formula  space group  method  electron-phonon resistivity at 300 K [μΩ cm]
Ta-Co-Al compound TaCo2Al  P4/mmm  PBEsol  17.5